Computed values

## dried a-SiO₂ with strained, exposed Si atoms and 1.4 free OH groups per nm², C atom (bonded to 2 H and 2 C) of intact adsorbed (2,4-dimethylpentadienyl)(ethylcyclopentadienyl)ruthenium, coverage 0.69 per nm²
HSE06 ΔSCF on r2SCAN+rVV10 geometries results
remark: its lab check passed, but had no case like this; one small patch, and a learned potential made the glass; the surface is metastable, as it has a lower form
E_B(C 1s) (adsorbate-free surface E_vac = 0, calibrated to one experimental line): 292.31 eV